{"compound": "AlB3N2P2", "system": "atomically thin sheet, biaxial in-plane strain ε = -3%", "method": "PBEsol", "mean distance to the nearest neighbour [Å]": 1.595, "height between the outermost atoms [Å]": 3.617, "shortest distance from B to its first shell of neighbours [Å]": 1.395, "longest distance from B to its first shell of neighbours [Å]": 1.641}
{"compound": "Eu2HgBi", "space_group": "Fm-3m", "method": "PBE", "mean Fermi velocity [10⁵ m/s]": 3.120, "largest spin moment on one atom [μB]": 6.690}